crystal; system; method; remark; result
amorphous ternary oxide containing indium and gallium in a mole ratio of 1 to 5; "Ga atom (bonded to 5 O; 2.82 Å from the defect) at interstitial H (charge +1; as a hydroxyl; nearest metals Ga at 2.3 Å, Ga at 2.6 Å, Ga at 2.8 Å, Ga at 2.8 Å and Ga at 2.8 Å)"; LAK on r2SCAN geometries; "such values missed their lab check; a learned potential made the glass"; quadrupole interaction constant C_Q of the ⁷¹Ga nucleus 15.1 MHz
amorphous ternary oxide containing gallium and zinc in a mole ratio of 2 to 1; "Ga atom (bonded to 4 O; to 5 O without the defect; 2.30 Å from the defect) at an O vacancy holding two H (charge +2; as one H on metal and a hydroxyl; the missing O was bonded to 2 Ga and 2 Zn; nearest metals Ga at 1.7 Å, Ga at 2.3 Å, Zn at 2.4 Å, Zn at 2.5 Å and Ga at 3.5 Å)"; HSE06 on r2SCAN geometries; "such values missed their lab check; a learned potential made the glass"; quadrupole interaction constant C_Q of the ⁷¹Ga nucleus -15.8 MHz
amorphous ternary oxide containing indium and gallium in a mole ratio of 1 to 2; "Ga atom (bonded to 4 O; 3.68 Å from the defect) at an O vacancy holding one H (charge -1; as H on metal; the missing O was bonded to 2 In and 2 Ga; nearest metals In at 1.8 Å, Ga at 2.0 Å, In at 2.1 Å, Ga at 2.5 Å and Ga at 3.7 Å)"; LAK on r2SCAN geometries; "such values missed their lab check; a learned potential made the glass; metals trap two of the electrons, and in HSE06 such forms are almost never as stable as charge +1"; quadrupole interaction constant C_Q of the ⁷¹Ga nucleus 11.2 MHz
amorphous Ga2O3; Ga atom (bonded to 5 O at 1.87 to 1.99 Å), defect-free, quenched sample 8; LAK on r2SCAN geometries; "such values missed their lab check; a learned potential made the glass; the sign means little, as η is near 1"; quadrupole interaction constant C_Q of the ⁷¹Ga nucleus 21.7 MHz
amorphous Ga-Zn oxide (Ga:Zn = 5:1); "Ga atom (bonded to 4 O; 3.51 Å from the defect) at an O vacancy (charge 0; the missing O was bonded to 3 Ga; nearest metals Ga at 1.4 Å, Ga at 1.6 Å, Ga at 2.0 Å, Ga at 2.8 Å and Zn at 3.1 Å)"; r2SCAN; "such values missed their lab check; a learned potential made the glass"; "quadrupole interaction constant C_Q of the ⁷¹Ga nucleus 17.3 MHz; asymmetry parameter of the nuclear quadrupole interaction 0.46"
amorphous oxide with a metal composition of In:Ga:Zn = 2:3:1; "Ga atom (bonded to 5 O; 3.80 Å from the defect) at an O vacancy holding one H (charge +1; as H on metal; the missing O was bonded to 1 In, 1 Ga and 1 Zn; nearest metals In at 1.7 Å, Zn at 2.1 Å, Ga at 2.4 Å, In at 3.2 Å and In at 3.4 Å)"; HSE06 on r2SCAN geometries; "such values missed their lab check; a learned potential made the glass; includes a lasting rearrangement of the glass; the sign means little, as η is near 1"; quadrupole interaction constant C_Q of the ⁷¹Ga nucleus 10.8 MHz
amorphous oxide with a metal composition of In:Ga:Zn = 1:4:1; Ga atom (bonded to 4 O at 1.81 to 1.87 Å) (the highest in coupling of 3 such), defect-free, quenched sample 6; LAK on r2SCAN geometries; "such values missed their lab check; a learned potential made the glass"; quadrupole interaction constant C_Q of the ⁷¹Ga nucleus -7.2 MHz
amorphous Ga-Zn oxide (Ga:Zn = 1:1); "Ga atom (bonded to 4 O; 3.36 Å from the defect) at an O vacancy holding two H (charge +2; as one H on metal and a hydroxyl; the missing O was bonded to 2 Ga and 1 Zn; nearest metals Ga at 1.5 Å, Zn at 2.4 Å, Ga at 2.5 Å, Zn at 3.1 Å and Zn at 3.3 Å)"; HSE06 on r2SCAN geometries; "such values missed their lab check; a learned potential made the glass"; quadrupole interaction constant C_Q of the ⁷¹Ga nucleus 15.9 MHz